Computed values

Task: estimate the rev-vdW-DF2//r2SCAN+rVV10 result for the reaction C5H13O2Si* + H* → C3H8 + C2H6O2Si* at a full inhibitor layer of trimethoxy(propyl)silane (bound by Si(nPr)(OMe)3 + H* → SiC5H13O2* + CH4O; 2.8 per nm²) on amorphous SiO2 with 4.1 OH per 100 Å² of surface (supercell area of 1.45 nm²) (remark: r2SCAN+rVV10 missed its lab check on layers' densities and losses; a higher saddle may lie on the way; one patch of a glass that a learned potential made; the slab has a lower form).
Answer: energy barrier to reaction 2.54 eV

Task: estimate the RPBE//r2SCAN+rVV10 result for the reaction BH3(g) → BH2* + H* (dissociative adsorption) at the two atoms of one dimer (bare Si and bare Si) on H/Si(001)-(2×1), H-covered everywhere but the reaction site (surface supercell of 2.36 nm²) (remark: r2SCAN+rVV10 missed its lab check on barriers; a higher saddle may lie on the way; the saddle covers only a later part of the step).
Answer: E_act, measured from the start of the reaction coordinate 0.04 eV, transition-state energy relative to the separated reactants -1.71 eV and energy barrier of the reverse step 0.07 eV

Q: What does r2SCAN+rVV10 give for the etch step (*N)SiF3 + H2O(g) → *NH + SiF3(OH)(g) (H2O breaking the last Si-N back bond; once the site has reacted with 2 HF) on β-Si3N4(0001) with OH and NH coverages of 6.0 and 6.0 nm⁻² (in-plane cell area of 1.50 nm²) (remark: this method missed its lab check on barriers; the surface is metastable, as it has a lower form)?
A: The Ea (from the adsorbed state) is 1.44 eV, the transition-state energy relative to the separated reactants is 0.81 eV and the E(TS) − E(adsorbed products) is 1.96 eV.

Q: What does HSE06-D3(BJ)//r2SCAN+rVV10 give for the reaction H* + H* → H2(g) (recombinative desorption) at neighbouring atoms of two dimers in one row (Ge-H and Ge-H) on H-covered Si(001)-2×1 (2.36 nm² cell) (remark: r2SCAN+rVV10 missed its lab check on barriers)?
A: The ΔE‡ is 1.73 eV, the reverse activation barrier measured from the adsorbed final state is 0.05 eV and the overall reaction barrier, maximum energy rise from any state to a subsequent state, including product desorption is 1.77 eV.